Computed values

compound  system  functional  remark  molecular adsorption energy (negative if bound) [eV]
clean W(110) surface  tetrakis(dimethylamido)molybdenum adsorbed on a full inhibitor layer of aniline (bound by aniline → C6H6N* + ½ H2; 2.0 per nm²), simulation cell cross-section 1.48 nm²  r2SCAN+rVV10  not checked against measurements  -0.95
clean Ru(0001) surface  tricarbonyl(1,3-cyclohexadiene)ruthenium adsorbed on a full inhibitor layer of bis(dimethylamino)dimethylsilane (bound by SiMe2(NMe2)2 → SiC6H17N2* + ½ H2; 1.9 per nm²), less one molecule per cell,, simulation cell cross-section 1.57 nm²  optB88-vdW//r2SCAN+rVV10  not checked against measurements  -3.03
α-cristobalite SiO2(101) surface with 4.9 OCH3 groups per nm²  aniline adsorbed, simulation cell cross-section 1.63 nm²  rev-vdW-DF2//r2SCAN+rVV10  not checked against measurements  -0.56
a-Al2O3 (7.2 OH/nm²)  2,2,6,6-tetramethyl-3,5-heptanedione (enol) adsorbed, simulation cell cross-section 2.22 nm²  HSE06-D3(BJ)//r2SCAN+rVV10  not checked against measurements; one patch of a glass that a learned potential made; the slab has a lower form  -1.46
amorphous Si3N4 surface with 4.3 NH2 nm⁻² and 4.3 NH nm⁻²  methanethiol adsorbed, simulation cell cross-section 1.16 nm²  optB88-vdW//r2SCAN+rVV10  not checked against measurements; one patch of a glass that a learned potential made; the slab has a lower form  -0.67
clean Cu(111) surface  tetrakis(dimethylamido)hafnium adsorbed on a full inhibitor layer of 1,3-dimethylimidazol-2-ylidene (bound by IMe → C5H7N2* + ½ H2; 3.4 per nm²), less one molecule per cell,, simulation cell cross-section 1.48 nm²  optB88-vdW//r2SCAN+rVV10  not checked against measurements  -1.21
O-terminated TiN(111) with 1 ML O on the sites of the next N layer and H on 1/3 of the O atoms  bis(cyclopentadienyl)dimethylhafnium adsorbed, simulation cell cross-section 0.93 nm²  rev-vdW-DF2//r2SCAN+rVV10  not checked against measurements  -0.86